Calculated properties

AuBr3Rb(010) surface (space group #12), thickness t = 14.9 Å by GGA-PBE → specific surface energy 0.09 J/m2